[MoO4]²⁻ + C2H2O4 ⇌ [MoO3(C2O4)]²⁻ + H2O in water, ligand, in any protonation state: oxalate by ωB97M-V/SMD//B3LYP-D4 with no outer waters (remark: not checked against measurements, and ωB97M-V/SMD's mean absolute error on binding constants is 8.1 log units) → log K value for the reaction at 25 °C 13.4, ΔG° of reaction at 25 °C -76.7 kJ/mol
the aqueous equilibrium [Sb(OH)3] + C2H5NO2 ⇌ [Sb(C2H4NO2)(OH)2(H2O)], ligand, in any protonation state: glycinate by ωB97M-V/SMD//B3LYP-D4 with 12 explicit outer waters plus a DLPNO-CCSD(T) correction found without them (remark: not checked against measurements, and ωB97M-V/SMD's mean absolute error on binding constants is 1.8 log units; a species may have a lower form) → log K value for the reaction at 25 °C -4.8
[MoO4]²⁻ + C3H6O3 ⇌ [MoO3(C3H4O3)]²⁻ + H2O in water, ligand, in any protonation state: L-lactate by ωB97M-V/C-PCM//B3LYP-D4 with no outer waters (remark: not checked against measurements, and ωB97M-V/SMD's mean absolute error on binding constants is 8.1 log units) → log K value for the reaction at 25 °C 8.2
[Hf(OH)6]²⁻(aq) + C6H6O2(aq) ⇌ [Hf(C6H4O2)(OH)4]²⁻(aq) + 2 H2O, ligand, in any protonation state: catecholate by DLPNO-CCSD(T)/CBS//B3LYP-D4 plus ωB97M-V/SMD solvation with no outer waters (remark: not checked against measurements, and ωB97M-V/SMD's mean absolute error on binding constants is 8.1 log units) → log K value for the reaction at 25 °C 12.8